First-principles data

RPBE run on diffusion of Mg along the Σ11 (113)[1-10] symmetric tilt GB in fcc Ir (remark: the same calculation in r2SCAN missed its lab check) finished: total activation energy for diffusion along [1-10] = 2.61 eV, total activation energy for diffusion along [33-2] = 3.49 eV, activation energy in the easiest direction minus the bulk value = -1.36 eV, segregation-corrected activation energy difference, Q_gb + E_seg − Q_bulk (easiest direction) = -1.60 eV
r2SCAN+rVV10 run on a-SiO2 (4.1 OH/nm²), reaction O-H* + O-Nb(OEt)4* → (O)2Nb(OEt)3* + EtOH (later ligand exchange; following O-H* + Nb(OEt)5 → O-Nb(OEt)4* + EtOH; the grafted Nb is bonded to one O and one OH of the surface), 1.45 nm² cell (remark: not checked against measurements; one patch of a glass that a learned potential made) finished: reaction energy ΔE with the products at infinite separation = 0.85 eV, ΔE_r (to separated products, best site found) = 0.67 eV, reaction energy to the bound products, pre-desorption = -0.57 eV, desorption energy of the gas-phase product = 1.42 eV
rev-vdW-DF2//r2SCAN+rVV10 run on Ge(111), with one H on each top Ge atom, etch step (*Ge)3GeH + MeOH(g) → (*Ge)3Ge(OCH3) + H2(g) (MeOH replacing H), 1.25 nm² cell (remark: not checked against measurements) finished: binding energy of the reactant to the surface (negative if bound) = -0.19 eV, overall reaction energy (isolated reactants to isolated products) = -0.19 eV, reaction energy from separated reactants to adsorbed products = -0.26 eV, desorption energy of the gas-phase product = 0.07 eV
RPBE run on H diffusion along the coincidence interface of W(001) with TiN(001), matched at 8:9 surface cells, rotated by 45°, TiN strained by -0.2% and -0.2% (remark: the same calculation in r2SCAN missed its lab check; an idealized interface) finished: total activation energy for diffusion along [010] = 0.50 eV, total activation energy for diffusion along [-100] = 0.50 eV, activation energy in the easiest direction minus the bulk value = 0.30 eV, segregation-corrected activation energy difference, Q_gb + E_seg − Q_bulk (easiest direction) = -0.85 eV
ωB97X-D3(BJ) run on gas-phase reaction TaH3I2 + H2 → TaH4I + HI finished: molar reaction entropy Δ_rS at T = 298 K and p = 1 bar = 23.0 J/(mol K), zero-point energy difference (products minus reactants) = -0.6 kJ mol⁻¹
ωB97M-V/SMD//B3LYP-D4 run on aqueous Sn(OH)3-OSn(OH)3 + HF2⁻ reaction (Sn–O cleavage, SnO2 cluster model), 2 further explicit waters, etchant at 1 mol/L, an alternative to the lowest path found, a path on which the metal first binds the new group (remark: this method missed its lab check; the metal has fewer neighbors than in many solids, so may react far more easily than its film; the metal may hold too few waters; ωB97M-V's barriers on metals are below measured ones; forms with a further bridge, which can be much lower, were left out) finished: Gibbs energy of activation at 25 °C taken as the largest increase from the reactants or any preceding minimum = 53.0 kJ mol⁻¹
RPBE run on Zn diffusion along the coincidence interface of Ru(0001) with O-terminated α-quartz SiO2(0001), matched at 13:4 surface cells, rotated by 13.9°, SiO2 strained by -0.9% and -0.9% (remark: the same calculation in r2SCAN missed its lab check; an idealized interface) finished: relative stability of substitutional Zn (energy above the lowest-energy Zn state there) = 0.00 eV, substitutional zinc–ruthenium vacancy pair energy relative to the most stable zinc state there = 0.18 eV
r2SCAN+rVV10 run on SiMe2(NMe2)2 adsorbed on fluorinated rutile SnO2(110), with 4.7 terminal F and 4.7 bridging F per nm², coverage 0.78 per nm², intact (remark: the gap nearly closes, so it's sensitive to the cell and method) finished: q_ads (Bader, net) = 0.98 e, adsorbate-induced shift of the vacuum level = -3.54 eV, unsigned net spin moment of the adsorbate by Hirshfeld population analysis = 1.00 Bohr magnetons